V₂NbGe₂ (space group P4/mbm) | MACE-MPA-0 (machine-learned potential) | volume 15.0 Å³/atom